DFT results

Task: estimate the PBE+D3(BJ) result for InGa3Se3S (space group P3m1).
Answer: electron effective mass m* 0.12 m₀

Task: estimate the MACE-MPA-0+D3(BJ) (machine-learned potential) result for Sr3ZrTi2O9 (space group Cmmm) (-1.5% biaxial strain in the (001) plane).
Answer: mean atomic volume 13 Å³ per atom

Q: What does SevenNet-l3i5 (machine-learned potential) give for AlCoAg (space group R3m)?
A: The G_Hill is 38.94 GPa, the isotropic Young's modulus in the Voigt–Reuss–Hill (VRH) scheme is 106.4 GPa, the single-crystal elastic constant C11 is 168.3 GPa, the single-crystal elastic constant C12 is 107.1 GPa, the single-crystal elastic constant C13 is 101.5 GPa and the single-crystal elastic constant C33 is 251.2 GPa.

Q: What does PBEsol give for ordered Sn₁.₅Ge₁.₅N₄ (space group Pm) (ε_biax = +0.75% in the (001) plane) (remark: doubtful)?
A: The mh* (harmonic average over directions) is 2.849 m₀.

Q: What does r2SCAN give for Al₄SiO₈ (space group C2/m) (at 1.5 GPa)?
A: The mean atomic volume is 9 Å³ per atom.

Task: estimate the PBE0@PBE result for willemite-II Si3N4 (space group I-43d) (+2.4% biaxial strain in the (111) plane).
Answer: theoretical Eg (direct) 5.954 eV
Measurements on unstrained Si3N4 (c (cubic), Fd-3m) find a band gap of 4.8 eV.

Task: estimate the LDA result for NbTaZrN₃ (space group Imm2).
Answer: average DOS within approximately ±0.2 eV of the Fermi level 0.383 states/eV per atom

Task: estimate the r2SCAN result for Sn₂KAsBr₂ (space group P6̄m2).
Answer: mean atomic volume 31 Å³ per atom

Task: estimate the r2SCAN result for ZnNiFeCr (space group P4mm).
Answer: magnetic moment per atom 1.8 μ_B/atom

Q: What does r2SCAN give for NbTiCP (space group R3m)?
A: The average DOS within approximately ±0.2 eV of the Fermi level is 0.354 states/eV per atom and the Fermi velocity averaged over the Fermi surface is 3.538 10⁵ m/s.

Q: What does PET-OMat-S (machine-learned potential) give for AlMoTiC (space group P3̄m1) (at 2 GPa) (remark: without LO-TO splitting)?
A: The maximum zone-center phonon frequency (no LO-TO splitting) is 662 cm^-1.

Q: What does MACE-MPA-0 (machine-learned potential) give for Pb₂AsNbO₆ (space group Amm2) (remark: doubtful: it relaxed to a cell whose proportions differ from the given one's by over 8%)?
A: The formation energy per atom is -1.8 eV/atom.

Q: What does PBE+D3(BJ) give for InSb₃Se₆ (space group R3m)?
A: The theoretical energy gap is 0.2 eV.

Q: What does PET-OMat-S (machine-learned potential) give for ordered Al₀.₅Ga₀.₅Sb (space group P3m1)?
A: The mean atomic volume is 30 Å³ per atom.

Task: estimate the PBE result for ilmenite-type manganese metastannate (space group R3̄) (-2.25% (0001) biaxial strain, out-of-plane dimension fixed).
Answer: magnetic moment per atom 0.0 μ_B/atom

Task: estimate the vdW-DF-cx result for titanium orthosilicate (space group Pmma) (ε_biax = +0.75% in the (001) plane) (remark: doubtful).
Answer: mh* (harmonic average over directions) 1.323 m₀

Task: estimate the PBE result for Cd3SSe2 (space group I-4m2).
Answer: G_Hill 15.54 GPa, isotropic Young's modulus in the Voigt–Reuss–Hill (VRH) scheme 42.07 GPa, single-crystal elastic constant C11 74.07 GPa, single-crystal elastic constant C12 28.04 GPa and single-crystal elastic constant C13 41.80 GPa

Q: What does PET-OMat-S (machine-learned potential) give for Pt₃Co₅Ni₂ (space group P3m1)?
A: The bulk modulus is 209 GPa.

Task: estimate the r2SCAN result for AuSi₂N₃ (space group Cmc2₁) (+2.4% (100) biaxial strain, out-of-plane dimension fixed).
Answer: average distance from each atom to its closest neighbor 1.833 Å, distance from silicon to the closest atom in its first coordination shell 1.767 Å and longest Si bond length in the first coordination shell 1.815 Å

Task: estimate the r2SCAN result for WNb₃O₈ (space group P2/m) (ε_biax = +2% in the (001) plane).
Answer: longest Nb bond length in the first coordination shell 2.098 Å and ε⊥ (normal to the (001) plane) -2.500 %

Task: estimate the PBE result for ordered Hf₀.₅Ti₀.₅Si₂ (space group Amm2) (ε_biax = -1.5% in the (010) plane).
Answer: lattice parameter along the a axis 3.564 Å, length of lattice vector b 3.652 Å, unit-cell edge length c 13.91 Å, density ρ 6.214 g/cm³, average distance from each atom to its closest neighbor 2.527 Å and distance from silicon to the closest atom in its first coordination shell 2.397 Å

Task: estimate the PBEsol result for AlBN2 (space group P3m1) (-1.2% biaxial strain in the (0001) plane).
Answer: theoretical energy gap 3.9 eV

Q: What does PBE give for Cr₃TiN₄ (space group Pm3̄m) (remark: doubtful)?
A: The formation energy per atom is -0.7 eV/atom.

Q: What does PBE give for MnVN (space group I4₁md) (+3% uniaxial deformation along [100]) (remark: doubtful)?
A: The theoretical energy gap is 0.0 eV.

Task: estimate the PBE result for NbTaS₅ (space group Pmn2₁).
Answer: mh* (harmonic average over directions) 0.967 m₀

Task: estimate the PBE result for Sb₂Ga₃P₅ (space group I4̄m2).
Answer: mean atomic volume 24 Å³ per atom

Task: estimate the PBE+SOC result for TlIn2 (space group P6/mmm) (remark: doubtful).
Answer: average DOS within approximately ±0.2 eV of the Fermi level 0.509 states/eV per atom and Fermi velocity averaged over the Fermi surface 9.541 10⁵ m/s

Task: estimate the r2SCAN result for Sc₂AlN₃ (space group C2/m).
Answer: mean atomic volume 10 Å³ per atom

Task: estimate the LDA result for InZn₂AgSe₄ (space group Pm) (ε_biax = -3.6% in the (001) plane).
Answer: strain energy per atom 18.72 meV atom⁻¹ and mean biaxial stress (tension positive) -3.354 GPa

Q: What does r2SCAN give for calcite-type SrCO3 (space group R-3c) (-1.5% uniaxial strain along [1-100])?
A: The theoretical Eg (direct) is 5.464 eV.

Task: estimate the PBE result for YNaK₂F₆ double perovskite.
Answer: bulk modulus 35 GPa

Q: What does LDA give for GaNiCe (space group P6̄2m)?
A: The mean atomic volume is 17 Å³ per atom.